Computed values

gaseous BHMe2⁺, doublet, cation of: dimethylborane
functional: ωB97X-D3(BJ)
lowest Hirshfeld spin population on one methyl ligand: 0.06
highest Hirshfeld spin population on one methyl ligand: 0.48

gaseous SiH2Me2⁺, doublet, cation of: dimethylsilane
functional: ωB97X-D3(BJ)
lowest Hirshfeld spin population on one methyl ligand: 0.05
highest Hirshfeld spin population on one methyl ligand: 0.68